amorphous form of InGaZnO$_{4}$, O atom (bonded to 3 In and 1 Zn; 3.75 Å from the defect) at interstitial H (charge -1; as H on metal; nearest metals In at 1.8 Å, In at 2.0 Å, Ga at 2.7 Å, Zn at 2.7 Å and Zn at 3.0 Å); HSE06 on r2SCAN geometries (remark: such values missed their lab check; a learned potential made the glass; usually not the lowest form at this charge; includes a lasting rearrangement of the glass); ¹⁷O quadrupole coupling C_Q (eQV_zz/h): -1.92 MHz
amorphous ternary oxide containing indium and zinc in a mole ratio of 1 to 1, O atom (bonded to 4 In at 2.09 to 2.26 Å), pristine, quenched model 4; HSE06 on r2SCAN geometries (remark: such values missed their lab check; a learned potential made the glass); ¹⁷O quadrupole coupling C_Q (eQV_zz/h): -3.27 MHz
amorphous ternary oxide containing indium and gallium in a mole ratio of 2 to 1, O atom (bonded to 1 In and 2 Ga; 2.76 Å from the defect) at an O vacancy holding one H (charge -1; as H on metal; the missing O was bonded to 2 In and 1 Ga; nearest metals In at 1.8 Å, In at 2.2 Å, Ga at 2.9 Å, Ga at 3.2 Å and Ga at 3.2 Å); r2SCAN meta-GGA (remark: such values missed their lab check; a learned potential made the glass; it may ionize in a larger cell; metals trap two of the electrons, and in HSE06 such forms are almost never as stable as charge +1); ¹⁷O quadrupole coupling C_Q (eQV_zz/h): 4.96 MHz; EFG asymmetry parameter η: 0.14
amorphous form of Ga$_{2}$O$_{3}$, O atom (bonded to 3 Ga at 1.82 to 1.99 Å), pristine, quenched model 2; HSE06 on r2SCAN geometries (remark: such values missed their lab check; a learned potential made the glass); ¹⁷O quadrupole coupling C_Q (eQV_zz/h): 5.29 MHz
amorphous In-Ga-Zn oxide (In:Ga:Zn = 1:3:2), O atom (bonded to 3 Ga and 1 Zn at 1.92 to 2.16 Å), defect-free, quenched sample 5; HSE06 on r2SCAN geometries (remark: such values missed their lab check; a learned potential made the glass); ¹⁷O quadrupole coupling C_Q (eQV_zz/h): 3.01 MHz
a-InGaZnO (In:Ga:Zn = 1:4:1), O atom (bonded to 1 In and 2 Ga; 2.76 Å from the defect) at an O vacancy holding one H (charge -1; as H on metal; the missing O was bonded to 3 Ga; nearest metals Ga at 1.8 Å, Ga at 2.2 Å, Ga at 2.4 Å, Ga at 2.8 Å and Zn at 3.2 Å); LAK on r2SCAN geometries (remark: such values missed their lab check; a learned potential made the glass; it may ionize in a larger cell; metals trap two of the electrons, and in HSE06 such forms are almost never as stable as charge +1); ¹⁷O quadrupole coupling C_Q (eQV_zz/h): 5.37 MHz
a-InGaZnO (In:Ga:Zn = 4:1:1), O atom (bonded to 3 In and 1 Zn; 3.21 Å from the defect) at interstitial H (charge -1; as H on metal; nearest metals In at 1.8 Å, In at 1.9 Å, Zn at 3.1 Å, In at 3.3 Å and Ga at 3.3 Å); LAK on r2SCAN geometries (remark: such values missed their lab check; a learned potential made the glass; usually not the lowest form at this charge; the sign means little, as η is near 1); ¹⁷O quadrupole coupling C_Q (eQV_zz/h): -1.87 MHz
amorphous ternary oxide containing indium and zinc in a mole ratio of 1 to 2, O atom (bonded to 2 In and 2 Zn; 3.05 Å from the defect) at an O vacancy holding one H (charge +1; as H on metal; the missing O was bonded to 2 In and 2 Zn; nearest metals Zn at 1.9 Å, In at 2.1 Å, In at 2.3 Å, Zn at 2.9 Å and Zn at 3.5 Å); LAK on r2SCAN geometries (remark: such values missed their lab check; a learned potential made the glass); ¹⁷O quadrupole coupling C_Q (eQV_zz/h): 1.78 MHz